crystal; space group; system; theory; result; measured
cubic BaO3Zr; -; under biaxial strain of +1.5% in the (001) plane; DFT-PBE; "lowest optical phonon at the zone centre (negative if imaginary) 71.35 cm⁻¹; mean electronic relative permittivity 4.883"; unstrained BaO3Zr (Pm-3m): electronic permittivity 4
Zn10SSe8Te; Cm; -3% biaxial strain in the (001) plane; PBE+D3(BJ); electron effective mass 0.11 m_e; -
B3GaN2P2; Pmm2, No. 25; under an applied pressure of 4 GPa; rVV10; electron effective mass 0.46 m_e; -
4H-S2Sn; P63mc, No. 186; -; PBE+D3(BJ); formation energy -0.53 eV/atom; S2Sn (P-3m1): formation enthalpy -154 kJ/mol (298 K)
SSe3SnZr; P3m1, No. 156; -; PBE+D3(BJ); volume 24.4 Å³/atom; -
ordered Sc0.125Ga0.5Al0.375N; Pm, No. 6; -; mBJ; electron effective mass 0.31 m_e; -
MnNiSSe; R3m, No. 160; -; DFT-PBEsol; "density of states within about 0.4 eV of the Fermi level 0.599 states/eV per atom; largest spin moment on one atom 3.230 μB"; -
Ge2IrNi3Si2; I4mm, No. 107; -1% strain applied along the [110] axis; optB88-vdW; density of states within about 0.2 eV of the Fermi level 0.229 states/eV per atom; -